Crystal	Case	Theory	Remark	Result
Co substituting for Ti at the (011) twin boundary in C54 TiSi2	one solute atom per 1.13 nm², with a the shortest axis and c the longest	r²SCAN	not checked against measurements	change in ideal work of separation per segregant atom, Rice-Wang thermodynamic model, segregant at its most favourable site on either fracture surface (negative if embrittling) -1.73 eV; areal change in separation energy caused by the solute, for the most favorable site on either fracture surface -0.24 J/m^2; E_seg^FS (substitutional in bulk TiSi2 → lowest-energy site on either fracture surface, negative = bound) -1.70 eV
freestanding (101)-oriented tetragonal Hf0.5Zr0.5O2 (P42/nmc) thin film with a thickness of 5 cation layers	Miller indices referred to a 3.6 × 3.6 × 5.2 Å cell, alternating Hf and Zr planes, 4 O adsorbed as peroxide per 45 Å² cell on each surface	r2SCAN+rVV10	not checked against measurements; it may have no barrier to the lower form; only metastable	ECoN in cation layer 1 (numbered from the side with the higher vacuum level) 7.2; ECoN in cation layer 2 (numbered from the side with the higher vacuum level) 6.4; ECoN in cation layer 3 (numbered from the side with the higher vacuum level) 6.4; ECoN in cation layer 4 (numbered from the side with the higher vacuum level) 6.2; ECoN in cation layer 5 (numbered from the side with the higher vacuum level) 7.5